Formula	Symmetry	Functional	Result	experimental value
TlCuRhBr6	C2	HSE06	theoretical Eg (direct) 1.45 eV; theoretical Eg^SOC 1.39 eV	-
AgNbO3	R-3	r2SCAN	theoretical band gap 2.71 eV	AgNbO3 (phase not stated): band gap 2.86 eV
NaLaGa4S8	Fddd	r²SCAN + SOC	valence-band spin-splitting energy 0.00 meV; VB spin-splitting coefficient α 0.00 eV Å; spin splitting of the conduction band 0.00 meV; spin-splitting coefficient α for conduction electrons 0.00 eV Å	-
Ra2SrUO6	P21/c	r2SCAN	energy separation ΔE to the next valence band 0.00 eV	-
Hf2Ga3Al	Cmmm	r2SCAN	resistivity × MFP, worst axis 25.3 ×10⁻¹⁶ Ω m²	-
Y6Zn2Ga	Immm	r2SCAN	reflectivity for light of wavelength 450 nm 50 %; reflectivity for light of wavelength 550 nm 53 %; reflectivity for light of wavelength 633 nm 59 %; reflectivity for light of wavelength 650 nm 59 %	-
α-Zr2O(PO4)2	C2/m	HSE06	theoretical Eg (direct) 6.23 eV; theoretical Eg^SOC 6.05 eV	-
Cd4BeS5	I-4	HSE06	theoretical band gap 2.60 eV	-